Computed values

With DFT-PBEsol, we obtain for Sn substituting for Sb in MgAuSb (space group I-4m2) (under -2% of biaxial strain in the (001) plane, 25% Sn) a cell length a of 4.470 angstrom, a unit-cell parameter c of 6.562 angstrom, a mean dopant–neighbour distance over the 4 closest atoms of 2.758 angstrom and a ΔV$_{atom}$/V$_{atom}$ of -0.953 %.